Simulation summary

formula & case & method & remark & result \\
\hline
an In dangling bond (backed by two P and one O) with added F near the interface of HfO2 on In-terminated InP(001) & 1.0 Å into the InP from interface 2, the lower cation-terminated (001) face of InP against HfO2 & HISS & one site in one model; one charge is only metastable; a lower structure may be missing; the passivant also bonds to other atoms; its depth differs with its charge; the same calculation in HSE06 missed its lab check & +1/0 CTL relative to the InP VBM -0.51 eV \\
In vacancy near the interface of Al2O3 on an In-terminated InP(001) surface & 0.2 Å into the InP from interface 1, the upper cation-terminated (001) face of InP against Al2O3, at a site bonded to 3 O + 2 P & HSE06 & one site in one model; the defect moves or rebonds away from this site; includes a wider rearrangement of the stack; not converged with the cell's size; this method missed its lab check & +1/-3 CTL relative to the InP VBM 1.27 eV; CTL (+1/-3) depth below the InP CBM 0.05 eV; (+1/-3) charge transition level above the a-Al2O3 VBM 2.99 eV; depth of the (+1/-3) defect level below the conduction band edge of amorphous Al2O3 2.45 eV \\